Calculations on the reaction O-H* + LaCp3 → O-La(C5H5)2* + CpH (LaCp3 = tris(cyclopentadienyl)lanthanum) on amorphous HfO2 with 6.7 OH per nm² (1.19 nm² cell) with r2SCAN+rVV10 (remark: one patch of a glass that a learned potential made) yield a length of the new La-O bond in the product of 2.45 Å.